Computed values

1. PtSiS [Pbca]: r²SCAN V/N 17 Å³/atom
2. ThSbSe [P4/nmm]: r²SCAN ρ 8.90 g cm⁻³, E_coh 5.12 eV atom⁻¹, DOS(E_F) 0.44 per eV per atom
3. Li3Ca4RhN4 [Cmmm]: GGA-PBEsol smallest principal value of the phonon-limited resistivity tensor at 300 K 4.10 micro-ohm cm, ratio of the resistivity along the least conductive direction to that along the most conductive 67.95, phonon contribution to the electrical resistivity at 77 K (Ziman formula) 1.02 micro-ohm cm, relative temperature coefficient of the electron-phonon resistivity, d(ln ρ)/dT, at 300 K 0.462 % per K, electron momentum relaxation time at 300 K (Drude model) 48.6 fs, DFT-PBEsol intraband plasma frequency 2.93 eV
4. Li₂Ge₃ON₄ [#29]: r2SCAN+rVV10 with independent particles and HSE06's gap ion-clamped dielectric constant within the independent-particle approximation (IPA) 4.16, Abbe number 35.3, variation of the optical absorption onset with polarisation 0.50 eV, absorption coefficient at 589 nm 0.00 per μm
5. Sn2(SO4)F2 [P2]: r2SCAN+rVV10 E_hull (compound itself excluded from the hull) 158 meV/atom
6. MoSe2 [P63/mmc]: HSE06+D3 calculated band gap 1.1 eV [expt.: band gap 1.1 eV (2H, bulk, indirect)]
7. Hf₂TiSb [#121]: r²SCAN spin polarization of the current (negative for minority spin) 0.0 %, minimum directional plasma frequency 1.40 eV, plasma frequency maximized over polarization directions 1.63 eV, resistivity–MFP product 38.6 10⁻¹⁶ Ω m², ρλ figure of merit along the optimum axis 32.7 10⁻¹⁶ Ω m², ρλ along the worst axis 42.4 10⁻¹⁶ Ω m²
8. Ag₃Hg₂GaO₂ [#164]: r²SCAN formation energy from the elements -0.7 eV atom⁻¹
9. Li₅Mg₇Au₄ [#215]: r²SCAN minimum plasma frequency over polarization directions 6.55 eV, solar absorptivity of a planar surface 20 %, Q_LSP (−ε′/ε″) at 633 nm 3.30, optical reflectance for 633 nm light 87 %, luminous transmittance in daylight (10 nm film) 57 %, reflectance contrast between polarisations at 633 nm 0 points
10. Y₁₀Ge₆C [#162]: r²SCAN ρ 5.48 g cm⁻³, E_hull (compound itself excluded from the hull) -4 meV/atom, E_coh 5.17 eV atom⁻¹, DOS(E_F) 0.52 per eV per atom
11. (H3O)PbI3 [R-3]: HSE calculated smallest direct band-gap energy E_g,dir 3.83 eV
12. K₂Nb₂WO₉ [#156], gap: HSE06: the Bethe-Salpeter equation (on r2SCAN's bands) Bethe-Salpeter binding energy E_b of the first singlet exciton 0.515 eV, energy separation from S_1 to the first bright excitonic state 36 meV, offset above S_1 of the lowest singlet exciton that is not optically dark 36 meV, total oscillator strength per unit volume of the lowest-energy bright exciton 0.29 per nm³, polarization-maximized oscillator strength of the lowest bright excitonic transition 0.4 per nm³, exciton singlet–triplet splitting 224.4 meV
13. KMgBO₃ [#198]: HSE calculated band gap 6.2 eV
14. CaHg₂F₄ [#139]: HSE06, on the structure from r2SCAN, of the electrons alone, at long wavelengths HSE06 birefringence 0.358, HSE06 refractive index 1.778
15. GeBr₂ [#62]: r²SCAN formation energy from the elements -0.6 eV atom⁻¹
16. PdCd [#123]: r²SCAN magnetization M 0.0 Bohr magnetons per atom
17. KNaAl2Te4 [I-4]: r2SCAN+rVV10 magnetization M 0.0 Bohr magnetons per atom
18. LiBaP [#129]: r²SCAN magnetization M 0.0 Bohr magnetons per atom
19. Cu2Si3P5 [Imm2]: r2SCAN, quasi-harmonic to first order direction-averaged linear expansion coefficient α_L(300 K) computed with the r2SCAN functional 5.3 ×10⁻⁶ K⁻¹, r²SCAN mean coefficient of linear thermal expansion (CLTE) between 300 and 1000 K 6.5 ×10⁻⁶ K⁻¹, Grüneisen γ (300 K, r²SCAN) 0.83, (∂P/∂T)_V at 300 K (r2SCAN) 1.61 MPa/K
20. CaMgCd [#62]: r²SCAN formation energy from the elements -0.3 eV atom⁻¹
21. Lu₃In₃GeF₂₂ [#148]: r²SCAN static ε_r 6
22. Au₂BeSn [#123]: r²SCAN ρ 12.34 g cm⁻³, E_hull (compound itself excluded from the hull) 157 meV/atom, E_coh 3.45 eV atom⁻¹, DOS(E_F) 0.31 per eV per atom
23. LiTi₃Ir₂Ga₃ [#189]: r²SCAN ρ 9.27 g cm⁻³, E_hull (compound itself excluded from the hull) 42 meV/atom, E_coh 4.94 eV atom⁻¹, DOS(E_F) 0.35 per eV per atom
24. CsHgScS3 [Cmcm]: HSE calculated smallest direct band-gap energy E_g,dir 2.98 eV